DFT results

DFT (r2SCAN) gives tetragonal Ti4Rh2Pt2CuAg3Al4 [I-42m, tetragonal] a ρ_calc of 8.831 g/cm^3, a mean nearest-neighbour (NN) spacing of 2.663 angstrom, a lattice parameter a of 6.230 angstrom, a unit-cell parameter c of 12.43 angstrom, a mean Cu–neighbor distance (8 nearest neighbors) of 2.646 angstrom and a mean Ag–neighbor distance (8 nearest neighbors) of 2.712 angstrom.

DFT-LDA predicts that a V_Te^× center (site 3 of 3) in trigonal Cd7ZnSe5Te3 [P3m1, trigonal] (vs. pure elements, 48 atoms/cell) (remark: doubtful: it includes the strain energy of another functional's geometry) has a formation energy of 2.64 eV.